First-principles data

| formula | system | method | remark | result |
|---|---|---|---|---|
| S replacing Ni at the Σ9 (221) symmetric tilt boundary about [11̄0] in CsCl-type NiAl | one segregated atom for every 0.74 nm² of boundary | RPBE | not checked against measurements; the cut leaves faces that lie above the crystal's plain ones | Rice-Wang change in the work of separation per solute atom (negative if embrittling) (solute left where the cleavage finds it) -2.94 eV |
| 4H-SiC | La(C), at the 2b Wyckoff position with 4 Si nearest neighbours, average distance 1.88 Å | DD-RSH-CAM | less sure for a partly filled d or f shell; a charge may not be stable; this method missed its lab check | transition level above valence band (+2/+1) 1.83 eV; transition level below conduction band (+2/+1) 1.51 eV; transition level above valence band (+1/0) 2.07 eV; transition level below conduction band (+1/0) 1.26 eV |